Formula, Case, Functional, Remark, Mean I-Co ICOHP (added I bonded to 1 Co and 1 Si) [eV], Mean I-Co bond order ICOBI (added I bonded to 1 Co and 1 Si), Mean I-Si ICOHP (added I bonded to 1 Co and 1 Si) [eV], Mean I-Si bond order ICOBI (added I bonded to 1 Co and 1 Si)
"initially bare CoSi2(111), ending in a Si-Co-Si trilayer, after adsorbing 3.6 I per nm²", 1.10 nm² cell, r2SCAN+rVV10, from a provisional projection, -1.17, 0.26, -3.33, 0.56